Simulation summary

bare TiN(100) versus amorphous Si3N4 with 4.3 NH2 and 4.3 NH per nm², initial uptake of bis(ethylcyclopentadienyl)ruthenium after the inhibitor trimethoxy(phenyl)silane (100 Pa; a layer with a one-molecule gap in each cell wherever it stays), precursor at 10 Pa by transition-state theory on rev-vdW-DF2//r2SCAN+rVV10 (no better than guessing on published processes) (remark: this method missed its lab check on sticking probabilities; first steps on ideal surfaces, not a film's selectivity; one patch of a glass that a learned potential made; the slab has a lower form; this approach missed its lab check on selectivity; uptake on Si3N4 is rough; uptake on TiN(100) is rough) -> log10 of the uptake rate on TiN(100) over that on Si3N4 at 150 °C 19.3